DFT results

Li2CdSiS4 (I-4, No. 82), (1 0 0) surface, d_slab = 14.0 Å by hybrid DFT (HSE06) => mean nearest-neighbour distance 2.237 angstrom, distance between the top and bottom atomic planes of the slab 13.77 angstrom, minimum interatomic distance 2.076 angstrom
barium metal, slab cut parallel to the (0001) plane, thickness ≈ 14 Å, Ca substituted for the outermost Ba by DFT-PBEsol => mean nearest-neighbour distance 4.017 angstrom, thickness between the outermost atoms 9.859 angstrom, minimum distance d_min from a substitution site to any atom in the rest of the slab 4.017 angstrom
Pd6CuAl2 (Fmmm, No. 69), (0 0 1) surface, d_slab = 12.1 Å by DFT (r2SCAN) => mean nearest-neighbour distance 2.533 angstrom, distance between the top and bottom atomic planes of the slab 10.12 angstrom, minimum interatomic distance 2.523 angstrom
PoSe3 (Im-3m, No. 229), (0 0 1) surface, d_slab = 8.8 Å by DFT (r2SCAN) => mean nearest-neighbour distance 2.752 angstrom, distance between the top and bottom atomic planes of the slab 5.806 angstrom, minimum interatomic distance 2.645 angstrom
NaCd2InS4 (I-42m, No. 121), (1 0 0) surface, d_slab = 6.0 Å by hybrid DFT (HSE06) => mean nearest-neighbour distance 2.463 angstrom, distance between the top and bottom atomic planes of the slab 5.791 angstrom, minimum interatomic distance 2.400 angstrom
PtGeTe (Pca21), (010) surface, 12.6 Å film by DFT (r2SCAN) => mean nearest-neighbour distance 2.545 angstrom, distance between the top and bottom atomic planes of the slab 11.07 angstrom, minimum interatomic distance 2.470 angstrom
InGaS2Se (Cm, No. 8), (0 1 0) surface, d_slab = 5.7 Å by hybrid DFT (HSE06) => mean nearest-neighbour distance 2.291 angstrom, distance between the top and bottom atomic planes of the slab 6.642 angstrom, minimum interatomic distance 2.171 angstrom
Sn3Ge2S2Se8 (Cm, No. 8), atomically thin sheet, 2 layers thick by HSE06+D3 => mean nearest-neighbour distance 2.557 angstrom, thickness between the outermost atoms 9.518 angstrom, avg. interlayer spacing 6.308 angstrom
BaMgIn3 (I-4m2), (100) surface, 9.5 Å film by DFT (r2SCAN) => mean nearest-neighbour distance 3.076 angstrom, distance between the top and bottom atomic planes of the slab 7.872 angstrom, minimum interatomic distance 2.884 angstrom
CaMgY2 (P4/mmm, No. 123), (1 1 0) surface, d_slab = 10.6 Å by DFT (r2SCAN) => mean nearest-neighbour distance 3.344 angstrom, distance between the top and bottom atomic planes of the slab 8.223 angstrom, minimum interatomic distance 3.193 angstrom
Sn4PSe3 (I4/mmm, No. 139), (1 0 0) surface, d_slab = 14.5 Å by DFT (r2SCAN) => mean nearest-neighbour distance 2.779 angstrom, distance between the top and bottom atomic planes of the slab 11.71 angstrom, minimum interatomic distance 2.550 angstrom
NiCu3 (I4/mmm, No. 139), (1 0 0) surface, d_slab = 3.6 Å by DFT (r2SCAN) => mean nearest-neighbour distance 2.412 angstrom, distance between the top and bottom atomic planes of the slab 2.207 angstrom, minimum interatomic distance 2.396 angstrom
SrMgAu (Pnma), (001) surface, 8.9 Å film by DFT (r2SCAN) => mean nearest-neighbour distance 2.871 angstrom, distance between the top and bottom atomic planes of the slab 7.928 angstrom, minimum interatomic distance 2.680 angstrom
Ta4NbC5 (I4/m, No. 87), (0 0 1) surface, d_slab = 6.7 Å by DFT (r2SCAN) => mean nearest-neighbour distance 2.156 angstrom, distance between the top and bottom atomic planes of the slab 4.690 angstrom, minimum interatomic distance 2.079 angstrom
TaMoO4 (I41md), (100) surface, 10.3 Å film by DFT (r2SCAN) => mean nearest-neighbour distance 1.937 angstrom, distance between the top and bottom atomic planes of the slab 9.527 angstrom, minimum interatomic distance 1.846 angstrom
MgLaCuP2 (P3m1, No. 156), (11-20) surface, d_slab = 4.1 Å by hybrid DFT (HSE06) => mean nearest-neighbour distance 2.475 angstrom, distance between the top and bottom atomic planes of the slab 2.099 angstrom, minimum interatomic distance 2.344 angstrom
Ba2Se3 (I4_1md, No. 109), (1 1 0) surface, d_slab = 12.8 Å by hybrid DFT (HSE06) => mean nearest-neighbour distance 2.860 angstrom, distance between the top and bottom atomic planes of the slab 13.07 angstrom, minimum interatomic distance 2.385 angstrom
GeP (R3m), sheet, 3 layers by r2SCAN+D3(BJ) => mean nearest-neighbour distance 2.334 angstrom, thickness between the outermost atoms 20.02 angstrom, avg. interlayer spacing 7.733 angstrom
AgInSn (F-43m), (110) surface, 4.7 Å film by DFT (r2SCAN) => mean nearest-neighbour distance 2.849 angstrom, distance between the top and bottom atomic planes of the slab 2.427 angstrom, minimum interatomic distance 2.843 angstrom
Fe4Al3Si (P4/mmm, No. 123), (1 1 0) surface, d_slab = 4.0 Å by DFT-PBEsol => mean nearest-neighbour distance 2.454 angstrom, distance between the top and bottom atomic planes of the slab 2.872 angstrom, minimum interatomic distance 2.384 angstrom
SrZn2As2, slab cut parallel to the (100) plane, approximately 8 Å thick, indexed in the ordered unit cell, with P on the outermost As sites by DFT-PBEsol => mean nearest-neighbour distance 2.517 angstrom, thickness between the outermost atoms 6.181 angstrom, minimum distance d_min from a substitution site to any atom in the rest of the slab 2.311 angstrom
FeNi6 (R-3, No. 148), (10-11) surface, d_slab = 4.1 Å by DFT (r2SCAN) => mean nearest-neighbour distance 2.350 angstrom, distance between the top and bottom atomic planes of the slab 3.240 angstrom, minimum interatomic distance 2.329 angstrom
RuPt (P4/mmm, No. 123), (1 1 0) surface, d_slab = 9.5 Å by DFT (r2SCAN) => mean nearest-neighbour distance 2.646 angstrom, distance between the top and bottom atomic planes of the slab 7.609 angstrom, minimum interatomic distance 2.588 angstrom
Pb3SnS4 (C2/m, No. 12), (0 1 0) surface, d_slab = 10.4 Å by DFT (r2SCAN) => mean nearest-neighbour distance 2.757 angstrom, distance between the top and bottom atomic planes of the slab 8.290 angstrom, minimum interatomic distance 2.603 angstrom